{"formula": "orthorhombic CaHf2O6Sr", "sg": "Amm2, No. 38", "xc": "PBEsol", "hole mass (harmonic mean over directions) [m_e]": 0.904}
{"formula": "monoclinic GeSi11", "sg": "Cm, No. 8", "case": "ε_biax = +2.4% in the (001) plane", "xc": "GFN1-xTB (tight binding)", "hole mass (harmonic mean over directions) [m_e]": 0.291, "energy relative to the unstrained cell [meV/atom]": 11.22, "mean in-plane stress, positive in tension [GPa]": 3.275}
{"formula": "monoclinic Ge2N4Si", "sg": "Cc, No. 9", "case": "shear strain of +3.38% between the [010] and [001] directions", "xc": "GLLB-SC", "remark": "doubtful", "hole mass (harmonic mean over directions) [m_e]": 1.388}
{"formula": "2H-AgInO2", "sg": "P63/mmc", "case": "-2% biaxial strain in the (0001) plane", "xc": "LDA", "hole mass (harmonic mean over directions) [m_e]": 1.073, "energy relative to the unstrained cell [meV/atom]": 7.742, "mean in-plane stress, positive in tension [GPa]": -4.494}
{"formula": "rhombohedral C5Si4Ti", "sg": "R3m, No. 160", "xc": "GFN1-xTB (tight binding)", "hole mass (harmonic mean over directions) [m_e]": 1.172, "shear modulus (Hill average) [GPa]": 98.98, "Young's modulus (Hill average) [GPa]": 253.6, "elastic constant C11 [GPa]": 374.5, "elastic constant C12 [GPa]": 127.5}
{"formula": "Mg2HfZrO6", "sg": "P4/mmm", "xc": "PBE", "remark": "doubtful", "hole mass (harmonic mean over directions) [m_e]": 1.772}
{"formula": "rhombohedral AlGa3O6", "sg": "R3, No. 146", "xc": "LDA", "hole mass (harmonic mean over directions) [m_e]": 1.436}
{"formula": "triclinic GeN16Si11", "sg": "P1, No. 1", "xc": "r2SCAN", "remark": "doubtful", "hole mass (harmonic mean over directions) [m_e]": 1.396}